Q: What does DFT (PBEsol) give for defect chalcopyrite HgGa₂Se₄ (under biaxial strain of -3% in the (110) plane)?
A: The volume per atom is 24.5 Å³/atom.